Task: estimate the PBEsol result for a two-dimensional structure of Sn₃Se₄S₂ (-2% in-plane uniaxial strain perpendicular to the shortest lattice vector).
Answer: ionization energy 6.05 eV

Task: estimate the PBE result for SnHg₄Se₄Te [R3m] (in the Cd₄SnSe₄Te lattice) (remark: doubtful).
Answer: density of states within about 0.2 eV of the Fermi level 0.302 states/eV per atom

Q: What does PBE give for InCuO₂ [R3m] (+0.75% [11-20] uniaxial strain)?
A: The density of states within about 0.2 eV of the Fermi level is 0.369 states/eV per atom, the mean Fermi velocity is 1.699 10⁵ m/s, the energy relative to the unstrained cell is -0.347 meV/atom and the uniaxial stress, positive in tension is -0.540 GPa.

Q: What does PBE give for Co₃NaC [Amm2]?
A: The calculated gap between filled and empty bands at the mesh's k-points, which can be wider than the band gap (0 if under 0.1 eV) is 0.00 eV.